Calculated properties

Calculations on SiCl₂SiCl₃* → SiCl₃* + SiCl₂* over the Si-terminated (011) facet of IrSi (b < a < c) with rev-vdW-DF2 (remark: not checked against measurements) yield a ΔEr (each adsorbed species calculated separately) of -1.36 eV.
With rev-vdW-DF2, we obtain for the reaction N2H4* → 2 NH2* on Ru(0001) precovered with 1.9 (EtCp) per nm² (cell cross-section 1.59 nm^2) a stretched N–N distance of the dissociating bond in the transition state of 1.81 Å, a ν‡ (magnitude of the imaginary frequency, fixed slab) of 455 cm-1, a q_Bader(ads) at the TS of -0.10 e and a change in forward activation energy on including zero-point energy of -0.09 eV.
Calculations on a defect pair of a carbon-on-silicon antisite defect and a fluorine-on-carbon substitution (CSi–FC) in 4H-SiC (4H polytype, charge 0, Cs symmetry, atom: the defect's F, with 1 Si as neighbours) with r2SCAN meta-GGA yield an on-site force constant along the stiffest axis (all other atoms fixed) of 29.1 eV/Å², a second-largest eigenvalue of the single-atom Hessian (all other atoms frozen) of 5.63 eV/Å² and a smallest eigenvalue of the on-site force-constant matrix with all other atoms held fixed of 3.31 eV/Å².
Calculations on an isolated neutral S–Se atom pair (screened-to-unscreened ratio of the internuclear potential, for the lowest state found) with scalar-relativistic r2SCAN (remark: not checked against measurements) yield a screening function at r = 1.8 Å of -0.000738 and a screening function at r = 2 Å of -0.00109.
Calculations on N(CH₃)₃ transfer from adsorbed AlH₃(N(CH₃)₃) to the W(110) surface (leaving adsorbed AlH₃) with rev-vdW-DF2 (remark: the barrier may be too low, as DFT didn't follow the whole path; it probably has a faster way to split) yield an Al–N distance in the transition state, breaking bond of 3.14 Å, a ν‡ (magnitude of the imaginary frequency, fixed slab) of 47 cm-1, a q_Bader(ads) at the TS of -0.05 e and a change in forward activation energy on including zero-point energy of -0.11 eV.
With r2SCAN meta-GGA, we obtain for an In atom (bonded to 6 O; to 5 O without the defect; 2.04 Å from the defect) at an O vacancy holding one H (charge +1; as H on metal; the missing O was bonded to 3 In and 1 Zn; nearest metals In at 2.0 Å, In at 2.3 Å, In at 2.5 Å, Zn at 2.6 Å and Zn at 2.6 Å) in amorphous In-Zn oxide (In:Zn = 1:1) (remark: not checked against measurements; a learned potential made the glass; without the cell's charged background, about 0.2 eV higher per unit of positive charge; with the core hole its sign may differ) an initial-state In 1s core-level binding energy shift relative to the In average in the defect-free film of -0.24 eV and a ΔEB(In 1s, initial state) with respect to the same site in the defect-free cell of -0.52 eV.
Calculations on the etch step (*Si)2(*SiI)SiI + I(g) → (*Si)2SiI2 + *SiI• (I• breaking the Si-Si dimer bond) on Si(100)-(2×1), with one I on each dimer atom (1.18 nm² cell) with rev-vdW-DF2//r2SCAN+rVV10 (remark: r2SCAN+rVV10 missed its lab check on barriers; a higher saddle may lie on the way; a ligand bridges two atoms, which the equation doesn't show; includes the strain of a crowded layer; its electronic state is in doubt; semilocal DFT tends to lower or remove radicals' barriers; the saddle may be that of another motion) yield a reverse barrier of 0.13 eV.
With ωB97M-V//ωB97X-D3(BJ), we obtain for gaseous CaI2 (name: calcium diiodide) (remark: not checked against measurements; probably a little low, as the bonds to iodine come out too short) an EA_vert of 0.91 eV and an E(neutral) − E(anion) at the anion's equilibrium geometry of 1.33 eV.
Calculations on phenylphosphonic acid adsorbed on clean molybdenum (110) surface (simulation cell cross-section 1.12 nm²) with transition-state theory on rev-vdW-DF2//r2SCAN+rVV10 (remark: this method missed its lab check on desorption) yield an Arrhenius activation energy Ea,des for desorption of the intact molecule, T = 250 °C of 3.83 eV, a log10 of the rate coefficient for molecular desorption in s⁻¹ at 150 °C of -25.6, a log10 of the rate coefficient for molecular desorption in s⁻¹ at 250 °C of -16.8, a log10 of the rate coefficient for molecular desorption in s⁻¹ at 350 °C of -10.9 and a log10 of the rate coefficient for molecular desorption in s⁻¹ at 450 °C of -6.7.
Calculations on the gas-phase dissociative electron attachment e⁻ + AlMe(NCO) → Al(NCO)⁻ + CH3 with PBE0-D3(BJ)//ωB97X-D3(BJ) (remark: not checked against measurements) yield a 0 K thermochemical threshold energy of 1.27 eV.
With HSE06 (partly with r2SCAN force constants) + T-matrix and Boltzmann transport, we obtain for lithium in an interstitial position (Liᵢ) in zinc-blende InAs [F4̄3m, No. 216] (1×10²⁰ cm⁻³ of defects in the +1 charge state, neglecting phonon-carrier scattering) (remark: the same calculation in r2SCAN missed its lab check on dopants that give free carriers; the defect's scattering is probably a little low) a phonon thermal conductivity at 200 K of 34.7 W/m-K, a phonon thermal conductivity at 400 K of 16.6 W/m-K and a phonon thermal conductivity at 600 K of 10.5 W/m-K.
With optB88-vdW//rev-vdW-DF2, we obtain for Co(tmeda)Cl₂* + Al(CH₃)₃* → Co(tmeda)Cl* + Al(CH₃)₃Cl* on the Al/Co-terminated CoAl(110) surface (tmeda: tetramethylethylenediamine) (remark: this method puts whole depositions too far uphill) a ΔEr (each adsorbed species calculated separately) of -0.44 eV.
Calculations on CoSi(100) slab with Co/Si termination and a CO adsorbate layer (cell cross-section 1.17 nm^2) with r2SCAN+rVV10//rev-vdW-DF2 (remark: not checked against measurements; a forced packing, past saturation; the slab's lower magnetic state isn't used) yield an E_ads per adsorbate at 13.7 nm⁻² (average, negative = bound) of -0.99 eV and an E_ads per adsorbate at 15.4 nm⁻² (average, negative = bound) of -0.73 eV.
With GGA-PBEsol, we obtain for wurtzite AlN containing 8.33 at.% indium relative to total cations ((0001) film, εxx = εyy = 0%, single SQS cell (Al₄₄In₄N₄₈), single ferroelectric domain) (remark: not checked against measurements) a C11 of 358 GPa, a C12 of 133 GPa, a C13 of 105 GPa, a C33 of 345 GPa and a C44 of 103 GPa.
With DD-r2SCAN, we obtain for a vanadium-on-silicon substitution in α-quartz SiO₂ [P3₂21, No. 154] (spin state with total moment 0 μB for defect charge +1 and 1 μB for defect charge 0) a generalised configuration coordinate offset ΔQ between the +1 and 0 charge states of 1.89 amu^½ Å and a max. atomic displacement, +1/0 of 0.18 Å.
Calculations on SiH₃Cl on Ir(111) with r2SCAN+rVV10//rev-vdW-DF2 (remark: the same calculation in rev-vdW-DF2 missed its lab check; some starts fell apart, so it may be short-lived) yield an energy of adsorption (negative = exothermic) of -0.58 eV and a formation energy referenced to gas-phase SiH₄, HCl and H₂ of -1.37 eV.